Crystal	Case	Method	Remark	¹⁷O quadrupole coupling C_Q (eQV_zz/h) [MHz]
low-density amorphous InGaZnO$_4$ (5.53 g/cm³)	O atom (bonded to 2 In and 1 Ga; 2.72 Å from the defect) at an O vacancy holding two H (charge +2; as one H on metal and a hydroxyl; the missing O was bonded to 4 In; nearest metals In at 2.3 Å, In at 2.3 Å, In at 2.3 Å, In at 2.6 Å and Ga at 3.6 Å)	HSE06 on r2SCAN geometries	such values missed their lab check; a learned potential made the glass	5.30